First-principles data

Task: estimate the r2SCAN+rVV10 result for the band of the rock of SbH2 bonded to Si (one mode per cell) at the reacting site after the step SbH3(g) → SbH2* + H* (at the two atoms of one dimer (bare Si and bare Si)) on clean Si(001)-2×1 (2.4 nm² cell) (remark: the product may have lower forms).
Answer: band position (harmonic approximation) 535 1/cm and ω$_{harm}$ (D in place of H) 414 1/cm